Calculated properties

free-standing (100) slab of polar orthorhombic (Pca21) HfO2 with 6 cation layers, polar axis c, 1×2 cell, bare, doped with 1 Si for Hf per 51 Å² cell, dopants in the outermost cation layer; PBEsol on r2SCAN+rVV10 geometries (remark: not checked against measurements; the doped film is only metastable); Si solution energy E_sol (α-cristobalite as source, monoclinic HfO2 as by-product) -0.010 eV per Si; change in vacuum-level discontinuity on dopant incorporation (surface near the dopants minus remote surface) -0.03 eV